DFT (PBEsol) predicts that HfZrTi2O8 (space group Pm) (-1% uniaxial strain along [001]) has a strain energy Es of 0.268 meV per atom and a longitudinal stress in uniaxial tension (+) or compression (−) of -0.397 GPa. PET-OMat-S (machine-learned potential) gives monoclinic Ir3Te5Se (space group Cm) an E_form of -0.3 eV per atom. DFT (r2SCAN) predicts that orthorhombic CuInSSe (space group Pmm2) (under uniaxial strain of -2.25% in the [100] direction) has a mean atomic volume of 23 Å³ per atom. PET-MAD-S 1.6 (machine-learned potential) predicts that hexagonal ordered Ta0.5Nb0.5N (space group P-6m2) (P-6m2 atomic arrangement with 62% mixed pairs) has a mean atomic volume of 11 Å³ per atom.